DFT results

[r²SCAN] Y2Os2Ge2B (C2/m): resistivity times mean free path along worst axis = 45.6 ×10⁻¹⁶ Ω m²